Simulation summary

K3Fe2CoF9 (P4/mmm) | PBE+U | formation energy: -2.7 eV per atom
lutetium tantalate (#115) | DFT (PBE) | formation energy: -3.1 eV per atom
TiTaAl6 (#12) | optB88-vdW (remark: doubtful: it includes the strain energy of another functional's geometry) | formation energy: -0.4 eV per atom
CaPdCoAs2 (#119) | DFT (PBE) | formation energy: -0.6 eV per atom
Y2ScInN4 (#8) | DFT (PBE) (remark: doubtful: it includes the strain energy of another functional's geometry) | formation energy: -1.2 eV per atom
TaPtSe2Te2 (#6) | PBE+D3(BJ) | formation energy: -0.4 eV per atom
Ga2NP (#164) | DFT (LDA) | formation energy: 0.0 eV per atom
NaLaCu10 (P6/mmm) | DFT (PBEsol) | formation energy: 0.0 eV per atom
G-phase Hf6Co16Si7 | DFT (PBE) | formation energy: -0.7 eV per atom
Sc2InGaO6 (R3) | MS2 (remark: doubtful: it includes the strain energy of another functional's geometry) | formation energy: -2.7 eV per atom
LaYSc2O6 (#164) | DFT (LDA) (remark: doubtful: it includes the strain energy of another functional's geometry) | formation energy: -3.8 eV per atom
ordered ReSe0.75Te1.25 (#156) | rev-vdW-DF2 | formation energy: 0.1 eV per atom
Ca2In3As3 (#99) | PET-OMat-S (machine-learned potential) | formation energy: -0.4 eV per atom
Ga2Al2N3Sb (#6) | MACE-MPA-0 (machine-learned potential) | formation energy: -0.6 eV per atom
Ge3N2 (#166) | DFT (PBEsol) (remark: doubtful: it includes the strain energy of another functional's geometry) | formation energy: 0.3 eV per atom
CdSnSeTe (#123) | DFT (PBEsol) | formation energy: -0.3 eV per atom
Ag2CdHgAs2S6 (#1) | DFT (r2SCAN) | formation energy: -0.3 eV per atom
PdNi2 (#71), FM | DFT (PBE) | formation energy: 0.0 eV per atom
TiTaNi2Si4 (#10) | DFT (r2SCAN) (remark: doubtful: it includes the strain energy of another functional's geometry) | formation energy: -0.4 eV per atom
Mn2Ni4PbGa (#166) | DFT (r2SCAN) (remark: doubtful: it includes the strain energy of another functional's geometry) | formation energy: -0.2 eV per atom
RhCo7 (#69) | DFT (r2SCAN) (remark: doubtful: it includes the strain energy of another functional's geometry) | formation energy: 0.0 eV per atom
HfN (F-43m) | SevenNet-0 (machine-learned potential) | formation energy: -1.5 eV per atom; vs observed: HfN (cubic, Fm-3m): formation enthalpy -88.24 kcal/mol, or -1.913 eV/atom
Lu2CuGa8 (#123) | DFT (r2SCAN) | formation energy: -0.4 eV per atom
Ga3As2Sb (I-4m2) | DFT (r2SCAN) | formation energy: -0.3 eV per atom
CuSn2ZnO4 (P4mm) | AM05 (remark: doubtful: it includes the strain energy of another functional's geometry) | formation energy: -1.0 eV per atom
GdInOSe2 (#129) | PBE+U | formation energy: -2.1 eV per atom
FePS4, two-dimensional crystal | DFT (LDA) | formation energy: -0.5 eV per atom
Au4NCl (I-4m2) | DFT (r2SCAN) | formation energy: 0.6 eV per atom
Li2Sn2C3 (#160) | DFT (PBEsol) | formation energy: 0.9 eV per atom
ordered W0.5Mo0.5Te2, two-dimensional crystal | DFT (r2SCAN) (remark: doubtful: it includes the strain energy of another functional's geometry) | formation energy: -0.2 eV per atom
CdSn3O4 (#221) | DFT (PBE) (remark: doubtful: it includes the strain energy of another functional's geometry) | formation energy: -0.8 eV per atom
TiIr3O8 (#65) | DFT (PBE) | formation energy: -1.3 eV per atom